Relaxed structures from a DFT study of Mg on C's site next to interstitial H in C (Fd-3m)

They can include metastable forms and reference structures, such as a clean host or a free molecule. Learned potentials proposed many of the starting structures, and made any amorphous part.

A periodic cell (C255HMg, charge +1), relaxed in r2SCAN:
257
Lattice="-7.1195 7.1195 7.1195 7.1195 -7.1195 7.1195 7.1195 7.1195 -7.1195" pbc="T T T"
C 7.111 5.34 -5.34
C 6.227 4.449 -4.449
C 9.797 4.426 -4.426
C 7.982 6.233 -4.404
C 6.206 8.019 -4.433
C 7.122 3.561 -3.561
C 5.335 5.342 -3.558
C 5.326 8.906 -3.55
C 10.68 3.541 -3.541
C 7.079 7.129 -3.516
C 6.233 2.673 -2.673
C 9.791 2.661 -2.661
C 8.01 4.45 -2.665
C 4.449 4.454 -2.673
C 2.668 6.229 -2.67
C 6.211 6.23 -2.65
C 4.443 8.009 -2.664
C 3.574 1.821 -1.821
C 7.128 1.784 -1.784
C 10.678 1.775 -1.775
C 1.784 3.565 -1.783
C 5.346 3.57 -1.784
C 8.902 3.559 -1.777
C 3.559 5.342 -1.78
C 7.118 5.342 -1.774
C 1.779 7.116 -1.78
C 5.329 7.121 -1.769
C 3.556 8.894 -1.78
C 2.732 0.943 -0.943
C 6.245 0.897 -0.897
C 9.789 0.889 -0.889
C 13.343 0.891 -0.891
C 0.889 2.675 -0.89
C 4.463 2.687 -0.895
C 8.014 2.673 -0.891
C 11.567 2.669 -0.888
C 2.671 4.453 -0.89
C 6.233 4.455 -0.889
C 0.892 6.228 -0.888
C 4.445 6.23 -0.885
C 2.668 8.005 -0.89
C 6.225 8.01 -0.883
C 4.45 9.784 -0.889
C 2.672 11.523 -0.921
C 1.586 12.188 -0.205
C 3.76 0.143 -0.142
C 7.125 0.002 -0.002
C 10.676 0 0
C 14.202 -0.008 0.008
C 1.788 1.812 0.007
C 5.376 1.814 0
C 8.901 1.78 -0.001
C 12.452 1.783 0.004
C -0.004 3.567 0.003
C 3.565 3.569 -0.002
C 7.13 3.57 -0.001
C 1.78 5.342 0.001
C 5.34 5.342 0
C -0.001 7.117 0
C 3.557 7.118 0.002
C 1.777 8.89 -0.002
C 5.34 8.896 0.004
C 3.563 10.665 0.006
Mg 2.126 -0.428 0.427
C 6.237 -0.891 0.891
C 9.788 -0.889 0.889
C 13.332 -0.896 0.896
C 4.491 0.918 0.877
C 8.012 0.89 0.888
C 11.564 0.891 0.891
C 0.828 0.96 0.949
C 2.675 2.683 0.897
C 6.248 2.687 0.886
C 9.788 2.67 0.888
C 0.889 4.454 0.891
C 4.451 4.454 0.889
C 8.014 4.454 0.888
C -0.891 6.23 0.889
C 2.669 6.23 0.889
C 6.229 6.23 0.89
C 0.889 8.005 0.888
C 4.449 8.007 0.891
C 2.67 9.78 0.89
C 0.863 11.524 0.887
H 3.199 -1.246 1.246
C 7.124 -1.782 1.782
C 10.676 -1.778 1.778
C 5.35 -0.003 1.779
C 8.899 -0.002 1.777
C 12.447 0.003 1.786
C -0.05 1.831 1.804
C 3.564 1.788 1.779
C 7.123 1.78 1.775
C 10.675 1.78 1.779
C 1.778 3.571 1.785
C 5.342 3.563 1.776
C 8.899 3.559 1.776
C -0.001 5.343 1.78
C 3.557 5.342 1.777
C 7.119 5.34 1.777
C 1.781 7.118 1.778
C 5.338 7.118 1.779
C -0.001 8.894 1.777
C 3.562 8.893 1.782
C 1.783 10.666 1.78
C 3.666 -1.888 1.888
C 1.587 0.204 2.05
C 6.24 -2.676 2.676
C 9.789 -2.665 2.665
C 4.483 -0.904 2.703
C 8.011 -0.892 2.669
C 11.564 -0.89 2.672
C 2.672 0.921 2.715
C 6.233 0.888 2.669
C 9.787 0.885 2.665
C 0.882 2.694 2.687
C 4.45 2.673 2.67
C 8.009 2.664 2.662
C 11.562 2.673 2.67
C 6.225 4.449 2.663
C 9.788 4.448 2.665
C -0.894 4.456 2.67
C 2.669 4.455 2.672
C 0.894 6.231 2.665
C 4.444 6.229 2.664
C 8.008 6.228 2.665
C -0.886 8.008 2.665
C 2.67 8.007 2.67
C 6.23 8.007 2.668
C 0.89 9.785 2.67
C 4.455 9.779 2.674
C 10.68 -3.548 3.548
C 8.897 1.768 3.548
C 7.113 3.55 3.545
C 5.327 5.338 3.547
C 8.897 5.334 3.549
C 0.01 7.12 3.55
C -1.773 8.903 3.55
C 7.125 -3.563 3.563
C 1.783 -1.78 3.573
C 5.363 -1.782 3.584
C 8.9 -1.779 3.559
C 3.563 -0.006 3.574
C 7.122 -0.004 3.56
C 10.675 -0.001 3.561
C 1.773 1.822 3.604
C 5.338 1.776 3.557
C -0.007 3.574 3.57
C 3.557 3.564 3.561
C 10.676 3.558 3.555
C -1.778 5.344 3.556
C 1.78 5.343 3.561
C 3.558 7.118 3.559
C 7.116 7.116 3.553
C 1.782 8.896 3.56
C 5.342 8.894 3.563
C 9.794 -4.43 4.43
C 8.009 0.883 4.445
C 9.788 2.649 4.43
C 6.225 2.663 4.445
C -2.669 4.449 4.447
C 4.443 4.45 4.446
C 8.001 4.433 4.425
C -0.872 6.233 4.432
C 2.669 6.231 4.45
C 6.207 6.226 4.427
C -2.657 8.015 4.432
C 0.895 8.01 4.446
C 6.232 -4.452 4.452
C 4.455 -2.675 4.459
C 8.012 -2.669 4.451
C 2.67 -0.89 4.459
C 6.241 -0.893 4.461
C 0.881 0.9 4.472
C 4.45 0.889 4.454
C -0.895 2.675 4.456
C 2.669 2.689 4.47
C 0.89 4.457 4.456
C 4.448 8.008 4.451
C 7.123 -5.343 5.343
C 5.342 -3.563 5.345
C 3.562 -1.782 5.346
C 7.125 -1.78 5.346
C 1.777 0.002 5.348
C 5.34 -0.004 5.343
C 3.556 1.78 5.345
C 7.113 1.767 5.333
C 5.325 3.55 5.333
C 8.893 3.515 5.298
C -1.782 3.562 5.344
C -3.555 5.341 5.331
C 0.004 5.344 5.339
C 3.556 5.34 5.339
C 7.07 5.315 5.289
C -1.744 7.119 5.306
C 1.781 7.12 5.339
C 5.332 7.116 5.336
C -0.007 1.787 5.353
C 1.778 3.571 5.351
C 2.67 -2.67 6.232
C 6.23 -2.668 6.232
C 0.889 -0.889 6.233
C 4.449 -0.891 6.232
C 2.668 0.89 6.234
C 6.225 0.883 6.229
C 8.001 2.648 6.219
C 0.889 2.674 6.237
C 4.443 2.664 6.23
C 6.206 4.433 6.22
C -0.887 4.451 6.232
C 2.668 4.454 6.235
C -2.628 6.242 6.202
C 0.892 6.232 6.23
C 4.444 6.229 6.229
C 7.947 6.17 6.16
C 3.558 -3.559 7.121
C 1.781 -1.778 7.121
C 5.338 -1.779 7.121
C -0.001 0 7.122
C 3.557 -0.002 7.121
C 1.779 1.78 7.122
C 5.329 1.768 7.118
C 7.079 3.516 7.11
C 0.003 3.56 7.123
C 3.556 3.559 7.12
C -1.77 5.34 7.123
C 1.78 5.342 7.121
C 5.327 5.333 7.117
C 6.207 -4.427 8.013
C 4.444 -2.664 8.01
C 2.669 -0.889 8.009
C 0.892 0.888 8.011
C 4.445 0.885 8.009
C -0.879 2.659 8.013
C 2.668 2.67 8.01
C 6.211 2.65 8.008
C -2.636 4.417 8.023
C 0.892 4.45 8.011
C 4.444 4.447 8.009
C 5.327 -3.547 8.901
C 3.557 -1.778 8.897
C 1.78 -0.001 8.897
C 5.34 -0.001 8.897
C 0.006 1.774 8.899
C 3.559 1.78 8.897
C -1.756 3.536 8.901
C 1.781 3.56 8.899
C 5.335 3.558 8.896
C 4.451 -0.889 9.785
C 2.671 0.89 9.786
C 0.892 2.668 9.789
C 4.449 2.672 9.785
C 3.565 0.002 10.67
C 1.784 1.783 10.673
C 2.675 -0.897 11.556
C 0.889 0.89 11.564
C 1.788 -0.007 12.427

A periodic cell (C255HMg, charge +1), relaxed in HSE06:
257
Lattice="-7.0913 7.0913 7.0913 7.0913 -7.0913 7.0913 7.0913 7.0913 -7.0913" pbc="T T T"
C 7.081 5.32 -5.319
C 6.202 4.43 -4.43
C 9.752 4.419 -4.418
C 7.946 6.208 -4.383
C 6.181 7.987 -4.416
C 7.094 3.546 -3.546
C 10.638 3.532 -3.532
C 5.314 5.321 -3.543
C 7.049 7.102 -3.501
C 5.304 8.871 -3.536
C 6.208 2.661 -2.661
C 9.752 2.653 -2.653
C 4.432 4.435 -2.661
C 7.977 4.432 -2.655
C 2.658 6.203 -2.658
C 4.425 7.976 -2.653
C 6.185 6.205 -2.638
C 3.556 1.809 -1.809
C 7.099 1.776 -1.776
C 10.636 1.77 -1.769
C 1.777 3.55 -1.774
C 8.867 3.545 -1.77
C 5.324 3.553 -1.776
C 3.545 5.32 -1.772
C 7.089 5.321 -1.767
C 1.773 7.088 -1.772
C 5.307 7.092 -1.76
C 3.543 8.858 -1.773
C 2.711 0.931 -0.931
C 6.219 0.892 -0.892
C 9.75 0.886 -0.886
C 13.291 0.888 -0.888
C 0.886 2.663 -0.885
C 4.443 2.673 -0.89
C 7.982 2.662 -0.887
C 11.522 2.658 -0.885
C 2.66 4.434 -0.885
C 6.208 4.436 -0.885
C 0.889 6.203 -0.883
C 4.427 6.205 -0.881
C 2.658 7.973 -0.886
C 6.201 7.977 -0.879
C 4.434 9.745 -0.885
C 2.668 11.475 -0.921
C 1.564 12.123 -0.224
C 3.724 0.13 -0.13
C 7.097 0.002 -0.001
C 10.634 0 0
C 14.151 -0.008 0.009
C 1.781 1.798 0.007
C 5.352 1.803 0.002
C 8.865 1.773 -0.001
C 12.403 1.776 0.004
C -0.003 3.552 0.003
C 3.55 3.553 -0.001
C 7.102 3.555 0
C 1.774 5.32 0.002
C 5.319 5.32 0.001
C 0 7.088 0.001
C 3.543 7.089 0.003
C 1.771 8.855 -0.002
C 5.32 8.86 0.005
C 3.551 10.622 0.007
Mg 2.12 -0.489 0.489
C 6.213 -0.888 0.888
C 9.75 -0.886 0.886
C 13.28 -0.892 0.892
C 4.473 0.915 0.874
C 7.98 0.886 0.885
C 11.518 0.887 0.887
C 0.828 0.955 0.938
C 2.664 2.67 0.893
C 6.223 2.675 0.883
C 9.75 2.659 0.885
C 0.886 4.436 0.888
C 4.433 4.435 0.887
C 7.982 4.436 0.885
C -0.887 6.204 0.887
C 2.659 6.205 0.887
C 6.204 6.205 0.887
C 0.886 7.973 0.886
C 4.432 7.975 0.888
C 2.66 9.741 0.886
C 0.855 11.474 0.883
H 3.327 -1.183 1.183
C 7.097 -1.775 1.776
C 10.634 -1.771 1.771
C 5.33 -0.003 1.774
C 8.865 -0.002 1.771
C 12.398 0.003 1.779
C -0.05 1.823 1.797
C 3.552 1.78 1.772
C 7.096 1.773 1.769
C 10.633 1.773 1.773
C 5.321 3.549 1.769
C 8.864 3.545 1.77
C 1.771 3.555 1.778
C 0 5.321 1.773
C 3.543 5.32 1.771
C 7.091 5.318 1.77
C -1.773 7.09 1.771
C 1.775 7.09 1.771
C 5.318 7.09 1.773
C -0.002 8.858 1.771
C 3.548 8.858 1.775
C 1.775 10.625 1.771
C 3.657 -1.874 1.874
C 1.564 0.225 2.06
C 6.218 -2.666 2.666
C 9.751 -2.655 2.655
C 4.472 -0.901 2.697
C 7.98 -0.888 2.66
C 11.518 -0.887 2.662
C 2.668 0.921 2.707
C 6.21 0.884 2.659
C 9.749 0.88 2.655
C 0.878 2.683 2.676
C 4.433 2.662 2.66
C 7.978 2.653 2.652
C 11.517 2.663 2.659
C -0.89 4.438 2.66
C 2.658 4.437 2.662
C 6.201 4.431 2.653
C 9.75 4.43 2.655
C 0.891 6.206 2.656
C 4.426 6.205 2.654
C 7.977 6.203 2.655
C -0.883 7.976 2.656
C 2.66 7.976 2.659
C 6.206 7.975 2.658
C 0.886 9.746 2.659
C 4.437 9.742 2.663
C 10.637 -3.536 3.536
C 8.865 -1.773 3.546
C 7.095 -0.004 3.547
C 10.633 -0.001 3.547
C 5.317 1.769 3.544
C 8.863 1.76 3.535
C 3.543 3.55 3.548
C 7.085 3.535 3.532
C 10.634 3.544 3.542
C -1.77 5.322 3.543
C 1.773 5.322 3.547
C 5.306 5.316 3.533
C 8.862 5.313 3.536
C 0.01 7.091 3.537
C 3.544 7.09 3.545
C 7.088 7.088 3.54
C -1.767 8.867 3.538
C 1.775 8.862 3.546
C 5.321 8.859 3.549
C 7.098 -3.55 3.55
C 1.775 -1.771 3.558
C 5.345 -1.776 3.572
C 3.551 -0.007 3.561
C 1.766 1.815 3.592
C -0.006 3.559 3.556
C 6.207 -4.435 4.435
C 9.755 -4.414 4.415
C 4.437 -2.663 4.441
C 7.981 -2.659 4.435
C 2.66 -0.886 4.442
C 6.218 -0.89 4.445
C 4.434 0.885 4.438
C 7.978 0.879 4.428
C 9.751 2.638 4.412
C -0.891 2.664 4.439
C 6.201 2.653 4.428
C -2.658 4.431 4.429
C 0.887 4.439 4.438
C 4.426 4.432 4.429
C 7.97 4.415 4.408
C -0.868 6.208 4.416
C 2.659 6.206 4.433
C 6.182 6.202 4.409
C -2.648 7.982 4.419
C 0.891 7.978 4.429
C 4.43 7.976 4.433
C 0.878 0.897 4.455
C 2.66 2.679 4.454
C 7.095 -5.321 5.322
C 5.321 -3.549 5.324
C 3.548 -1.775 5.324
C 7.098 -1.773 5.326
C 1.771 0.002 5.328
C 5.32 -0.004 5.323
C -0.006 1.779 5.332
C 3.543 1.773 5.325
C 7.085 1.759 5.312
C -1.774 3.548 5.323
C 5.304 3.536 5.312
C 8.858 3.5 5.276
C 1.771 3.557 5.331
C -3.539 5.32 5.311
C 0.004 5.323 5.319
C 3.542 5.319 5.319
C 7.041 5.294 5.268
C -1.739 7.089 5.288
C 1.774 7.092 5.318
C 5.312 7.088 5.316
C 7.919 6.154 6.136
C 2.66 -2.659 6.207
C 6.206 -2.658 6.207
C 0.886 -0.886 6.209
C 4.432 -0.888 6.208
C 2.658 0.886 6.21
C 6.201 0.879 6.206
C 7.969 2.636 6.195
C 0.887 2.663 6.213
C 4.425 2.654 6.207
C -0.882 4.433 6.207
C 2.658 4.437 6.211
C 6.181 4.416 6.196
C -2.618 6.218 6.177
C 0.889 6.207 6.206
C 4.427 6.204 6.204
C 3.544 -3.545 7.093
C 1.775 -1.771 7.093
C 5.318 -1.772 7.093
C 0 -0.001 7.095
C 3.543 -0.002 7.093
C 1.773 1.773 7.095
C 5.307 1.761 7.091
C 0.004 3.545 7.095
C 3.542 3.544 7.093
C 7.049 3.501 7.081
C -1.761 5.317 7.094
C 1.773 5.321 7.094
C 5.307 5.312 7.089
C 6.182 -4.409 7.981
C 4.426 -2.654 7.978
C 2.659 -0.886 7.978
C 0.889 0.883 7.98
C 4.427 0.881 7.978
C -0.873 2.646 7.981
C 6.185 2.638 7.978
C 2.658 2.658 7.979
C -2.619 4.394 7.992
C 0.889 4.432 7.98
C 4.427 4.43 7.978
C 5.306 -3.533 8.866
C 3.543 -1.771 8.863
C 1.774 -0.001 8.863
C 0.007 1.766 8.865
C 3.545 1.772 8.863
C -1.746 3.519 8.867
C 1.774 3.545 8.865
C 5.314 3.543 8.862
C 4.433 -0.886 9.748
C 2.66 0.886 9.748
C 4.432 2.661 9.748
C 0.89 2.656 9.751
C 3.55 0.001 10.63
C 1.777 1.775 10.633
C 2.664 -0.893 11.512
C 0.886 0.885 11.52
C 1.781 -0.007 12.385

A periodic cell (C255HMg, charge +1, net moment 2 μB), relaxed in HSE06:
257
Lattice="-7.0913 7.0913 7.0913 7.0913 -7.0913 7.0913 7.0913 7.0913 -7.0913" pbc="T T T"
C 7.083 5.316 -5.316
C 6.202 4.43 -4.43
C 9.762 4.4 -4.399
C 7.947 6.206 -4.387
C 6.184 7.984 -4.416
C 7.095 3.547 -3.546
C 10.639 3.522 -3.521
C 5.314 5.321 -3.543
C 7.054 7.095 -3.505
C 5.306 8.869 -3.536
C 6.21 2.662 -2.662
C 4.432 4.437 -2.662
C 7.979 4.431 -2.654
C 2.658 6.204 -2.658
C 4.426 7.976 -2.653
C 9.753 2.647 -2.647
C 6.186 6.206 -2.639
C 3.567 1.821 -1.82
C 7.102 1.778 -1.777
C 10.636 1.766 -1.766
C 8.867 3.544 -1.769
C 1.776 3.552 -1.775
C 5.327 3.557 -1.777
C 3.545 5.321 -1.772
C 7.091 5.321 -1.767
C 1.772 7.089 -1.772
C 5.308 7.092 -1.761
C 3.542 8.859 -1.773
C 2.717 0.95 -0.95
C 6.223 0.894 -0.893
C 9.751 0.884 -0.883
C 13.29 0.887 -0.887
C 4.447 2.68 -0.893
C 7.983 2.662 -0.886
C 11.522 2.658 -0.883
C 2.66 4.436 -0.886
C 6.21 4.438 -0.885
C 0.889 6.204 -0.883
C 4.427 6.206 -0.881
C 2.658 7.974 -0.886
C 6.201 7.977 -0.88
C 4.432 9.745 -0.885
C 2.657 11.478 -0.916
C 3.791 0.181 -0.181
C 1.591 12.163 -0.181
C 7.098 0.001 -0.001
C 10.634 -0.001 0.001
C 14.149 -0.007 0.007
C 1.779 1.805 0.007
C 5.359 1.81 -0.004
C 8.866 1.772 0
C 12.403 1.776 0.004
C -0.003 3.552 0.004
C 3.551 3.555 -0.002
C 7.102 3.556 0
C 1.773 5.32 0.001
C 5.319 5.321 0.001
C 0 7.089 0
C 3.543 7.09 0.003
C 1.771 8.856 -0.001
C 5.319 8.86 0.004
C 3.547 10.624 0.005
Mg 2.163 -0.391 0.39
C 6.213 -0.888 0.888
C 9.75 -0.886 0.887
C 13.282 -0.893 0.893
C 0.823 0.95 0.945
C 4.477 0.916 0.885
C 7.981 0.886 0.886
C 11.519 0.886 0.888
C 2.665 2.673 0.893
C 6.224 2.677 0.886
C 9.75 2.659 0.886
C 0.886 4.436 0.888
C 4.434 4.436 0.887
C 7.983 4.436 0.886
C -0.886 6.204 0.886
C 2.659 6.205 0.887
C 6.205 6.205 0.887
C 0.886 7.974 0.886
C 4.432 7.975 0.888
C 2.66 9.741 0.888
C 0.856 11.478 0.885
H 3.073 -1.3 1.304
C 7.097 -1.776 1.776
C 10.635 -1.771 1.771
C 5.33 -0.005 1.775
C 8.865 -0.002 1.771
C 12.399 0.002 1.779
C -0.048 1.821 1.795
C 3.547 1.78 1.775
C 7.096 1.773 1.77
C 10.634 1.772 1.773
C 5.321 3.549 1.77
C 8.865 3.544 1.77
C 1.77 3.555 1.779
C 0 5.321 1.773
C 3.543 5.32 1.771
C 7.091 5.318 1.771
C 1.775 7.09 1.771
C 5.318 7.089 1.773
C -0.001 8.859 1.77
C 3.548 8.858 1.776
C 1.777 10.624 1.775
C 3.658 -1.886 1.886
C 1.592 0.181 2.019
C 6.215 -2.665 2.665
C 9.751 -2.654 2.654
C 4.464 -0.899 2.692
C 7.98 -0.888 2.66
C 11.519 -0.887 2.662
C 2.657 0.916 2.705
C 6.209 0.885 2.66
C 9.749 0.881 2.655
C 0.879 2.68 2.675
C 4.433 2.662 2.661
C 7.978 2.654 2.654
C 11.518 2.662 2.66
C -0.89 4.437 2.66
C 2.659 4.436 2.662
C 6.202 4.431 2.654
C 9.75 4.43 2.655
C 0.891 6.206 2.655
C 4.426 6.204 2.654
C 7.977 6.203 2.655
C -0.881 7.976 2.654
C 2.66 7.975 2.66
C 6.206 7.975 2.658
C 0.887 9.745 2.66
C 4.437 9.739 2.665
C 7.097 -3.549 3.55
C 10.638 -3.534 3.534
C 8.865 -1.772 3.546
C 7.094 -0.004 3.547
C 10.634 -0.001 3.547
C 5.317 1.769 3.545
C 8.863 1.761 3.536
C 3.542 3.549 3.549
C 7.086 3.536 3.534
C 10.634 3.543 3.542
C -1.771 5.321 3.542
C 1.773 5.321 3.547
C 5.306 5.316 3.534
C 8.862 5.312 3.536
C 0.011 7.092 3.536
C 3.545 7.089 3.546
C 7.088 7.087 3.54
C -1.764 8.869 3.534
C 1.776 8.86 3.547
C 5.322 8.857 3.55
C 1.777 -1.775 3.558
C 5.342 -1.776 3.57
C 3.547 -0.005 3.559
C 1.768 1.81 3.587
C -0.005 3.557 3.555
C 6.207 -4.435 4.435
C 9.754 -4.41 4.41
C 4.437 -2.665 4.443
C 7.98 -2.658 4.434
C 2.66 -0.888 4.441
C 6.216 -0.89 4.444
C 4.432 0.885 4.437
C 7.978 0.88 4.429
C 9.749 2.639 4.414
C -0.89 2.662 4.438
C 6.201 2.653 4.429
C -2.658 4.43 4.43
C 0.887 4.438 4.438
C 4.426 4.431 4.43
C 7.97 4.417 4.412
C -0.867 6.206 4.414
C 2.659 6.205 4.433
C 6.182 6.201 4.41
C -2.644 7.984 4.412
C 0.892 7.977 4.429
C 4.43 7.975 4.434
C 0.879 0.894 4.451
C 2.658 2.677 4.452
C 7.094 -5.322 5.322
C 5.322 -3.549 5.325
C 3.548 -1.776 5.325
C 7.097 -1.773 5.325
C 1.771 0.001 5.326
C 5.319 -0.004 5.323
C -0.005 1.778 5.33
C 3.542 1.773 5.324
C 7.086 1.761 5.314
C -1.774 3.547 5.323
C 5.306 3.536 5.314
C 8.86 3.505 5.282
C 1.772 3.556 5.33
C -3.544 5.316 5.311
C 0.005 5.321 5.319
C 3.543 5.318 5.319
C 7.043 5.297 5.271
C -1.733 7.095 5.282
C 1.775 7.091 5.319
C 5.312 7.087 5.316
C 7.914 6.146 6.142
C 7.976 -4.426 6.204
C 2.66 -2.66 6.208
C 6.206 -2.658 6.208
C 0.886 -0.885 6.209
C 4.432 -0.888 6.208
C 2.658 0.886 6.209
C 6.201 0.88 6.206
C 7.97 2.64 6.198
C 0.886 2.662 6.211
C 4.426 2.654 6.206
C -0.882 4.431 6.207
C 2.658 4.436 6.211
C 6.184 4.417 6.198
C -2.614 6.206 6.175
C 0.89 6.206 6.205
C 4.427 6.203 6.205
C 3.545 -3.545 7.093
C 1.775 -1.771 7.093
C 5.318 -1.772 7.093
C 0 0 7.094
C 3.543 -0.002 7.093
C 1.772 1.772 7.094
C 5.308 1.761 7.091
C 0.003 3.544 7.095
C 3.542 3.544 7.093
C 7.054 3.505 7.088
C -1.761 5.316 7.097
C 1.774 5.32 7.094
C 5.308 5.312 7.09
C 6.182 -4.41 7.982
C 4.426 -2.654 7.979
C 2.659 -0.886 7.978
C 0.889 0.884 7.979
C 4.427 0.881 7.977
C -0.875 2.648 7.981
C 6.186 2.639 7.977
C 2.658 2.659 7.978
C -2.628 4.4 7.99
C 0.888 4.432 7.979
C 4.427 4.43 7.978
C 5.306 -3.534 8.866
C 3.543 -1.771 8.863
C 1.773 -0.001 8.862
C 5.319 -0.001 8.862
C 0.006 1.766 8.864
C 3.545 1.772 8.862
C -1.75 3.522 8.867
C 1.774 3.546 8.864
C 5.314 3.543 8.862
C 4.434 -0.887 9.747
C 2.66 0.886 9.747
C 0.889 2.658 9.75
C 4.432 2.662 9.746
C 3.551 0.002 10.627
C 1.776 1.776 10.631
C 2.665 -0.893 11.509
C 0.885 0.887 11.518
C 1.779 -0.007 12.377
